{"compound": "TiMo2B4", "space_group": "#71", "system": "(015) slab", "method": "DFT (r2SCAN)", "work function [eV]": 4.61}
{"compound": "palladium monoselenide", "space_group": "#194", "system": "(10-12) slab", "method": "DFT (r2SCAN)", "work function [eV]": 5.35}
{"compound": "Th3UC4", "space_group": "P4/mmm", "system": "(110) surface", "method": "r²SCAN+rVV10", "work function [eV]": 2.43}
{"compound": "Ti3C", "space_group": "#166", "system": "(10-17) slab", "method": "DFT (r2SCAN)", "work function [eV]": 3.92}
{"compound": "Zr2BN", "space_group": "#166", "system": "(0001) slab", "method": "DFT (r2SCAN)", "work function [eV]": 4.62}
{"compound": "ZrSn2", "space_group": "#70", "system": "(010) slab", "method": "DFT (r2SCAN)", "work function [eV]": 4.42}
{"compound": "Ca8Sn2Te9", "space_group": "#166", "system": "(0001) slab", "method": "DFT (r2SCAN)", "work function [eV]": 3.72}
{"compound": "SrPtAl4", "space_group": "#51", "system": "(211) slab", "method": "DFT (r2SCAN)", "work function [eV]": 3.85}
{"compound": "BiTeSe4", "space_group": "#10", "system": "(100) slab", "method": "optB86b-vdW", "work function [eV]": 5.77}
{"compound": "Cu2Te3", "space_group": "#51", "system": "(010) slab", "method": "DFT (r2SCAN)", "work function [eV]": 4.94}
{"compound": "WPN", "space_group": "#156", "system": "(11-20) slab", "method": "DFT (r2SCAN)", "work function [eV]": 3.73}
{"compound": "Zr3SiC", "space_group": "#63", "system": "(130) slab", "method": "DFT (r2SCAN)", "work function [eV]": 3.90}